Computed values

Mn6BaNa2O14 (C2, No. 5) by r²SCAN => maximum site-projected spin moment 3.650 μ_B